Formula & Case & Method & Isotropic ¹⁴N hfcc [MHz] & Axial part b of the ¹⁴N hyperfine interaction (A∥ = a_iso + 2b) [MHz] & C_Q(¹⁴N) [MHz] & Voronoi spin population of the atom [electrons] \\
\hline
AlN & Li–Hf complex (Li_Al–Hf_Al), charge +1, spin 1, about Cs symmetry, nucleus: N with 3 Al at 1.89 to 1.91 Å and 1 Li at 2.14 Å, with the most spin, mean of 2 alike & DD-PBE0 on HSE06 geometries & 9.57 & 17.8 & 5.69 & 0.759 \\